DFT results

| compound | space group | case | theory | formation energy [eV per atom] | experiment |
|---|---|---|---|---|---|
| LiBe4H3(BH4)6 | P-4 | - | r²SCAN | -0.14 | - |
| ZnV4O9 | P4/n | - | r²SCAN+U | -2.30 | - |
| Zr2Mn5Sn3 | I4/mmm | - | r²SCAN | -0.26 | - |
| TiAg5Hg | P4mm | - | r²SCAN | -0.03 | - |
| AlSbO4 | P2/c | no spin | r²SCAN+rVV10 | -2.38 | - |
| Au2SbSe3 | P-1 | - | r²SCAN+rVV10 | -0.02 | - |
| Zr7NbCoPd8Pb8 | R3m | - | r²SCAN | -0.48 | - |
| LaCoSi2 | Cmcm | - | r²SCAN | -0.68 | - |
| GaZr3N5 | Cm | - | r²SCAN | -1.49 | - |
| WN2 | P-6m2 | - | r²SCAN | -0.34 | - |
| Al2O3 | Pbcn | - | r²SCAN | -3.21 | Al2O3 (χ): formation enthalpy = -397 kcal/mol (298 K) |
| Sn3S5 | C2/m | - | r²SCAN+rVV10 | -0.49 | - |
| Mn2NiGe | I4/mmm | - | r²SCAN | -0.20 | - |
| L-SbOF | - | - | r²SCAN | -1.88 | - |
| LaIrS3 | Pnma | - | r²SCAN+rVV10 | -1.52 | - |
| Y11Sb5O28 | Pm | - | r²SCAN | -3.09 | - |
| YBiCoO6 | P2_1/c | - | r²SCAN+U+rVV10 | -1.73 | - |
| Li2CuAs | F-43m | - | r²SCAN | -0.55 | - |
| ZrTiMoMn3 | P6_3mc | - | r²SCAN | -0.09 | - |
| BaMgSn2Se6 | P-1 | - | r²SCAN | -0.96 | - |
| FeN | P42/mnm | - | r²SCAN | -0.09 | - |
| TaO2(NO3) | P-1 | - | r²SCAN+rVV10 | -1.65 | - |
| WTe2 | Pnnm | - | r²SCAN+rVV10 | 0.14 | WTe2 (Pmn21): formation enthalpy = -38 kJ/mol (single crystal, 298.15 K, fluorine combustion calorimetry) |
| NbFe2B4 | Immm | - | r²SCAN | -0.45 | - |
| Ba4CuN3 | P2/m | - | r²SCAN | -0.49 | - |
| MgZnMo2N4 | R3m | - | r²SCAN | -0.66 | - |
| Gd2MgO4 | P21/m | - | r²SCAN | -3.44 | - |
| LiBa3RuNb4O15 | Pmc2_1 | - | r²SCAN | -2.84 | - |
| NaCa2Nb4S14 | P-1 | no spin | r²SCAN | -1.18 | - |
| Rb4Ti2NH2OF15 | P1 | - | r²SCAN | -2.85 | - |
| Sc2GeS5 | P63/mmc | - | r²SCAN+rVV10 | -1.38 | - |
| rhodochrosite (MnCO3) | R-3c | - | r²SCAN+U | -1.85 | formation enthalpy = -894.1 kJ/mol, or -1.853 eV/atom (298 K) |